DFT results

Experiment gives unstrained Mg2Si (antifluorite, Fm-3m) a hole mobility of 70 cm²/(V s) (298 K). We ran PBEsol on HSE06 bands + SOC on Mg2Si [Fm-3m] (-1.5% uniaxial strain along [001]) (remark: doubtful) and found that its hole mobility μ_h at 300 K (averaged over directions) is 186.1 cm2/V·s, its hole mobility along the stress direction at 300 K is 199.3 cm2/V·s and its average hole mobility perpendicular to the stress at 300 K is 179.5 cm2/V·s.
When HfIr3 [Pm-3m] is calculated with PBEsol (remark: without LO-TO splitting), the highest phonon wavenumber at q = 0 (without LO–TO splitting) is 179 cm⁻¹.
When delafossite AgRhO2 is calculated with PBEsol, the theoretical lowest direct bandgap is 0.675 eV.
When AuCu3-type YSn3 is calculated with r2SCAN (remark: doubtful), the DOS near E_F (about ±0.2 eV) is 0.465 states/eV per atom.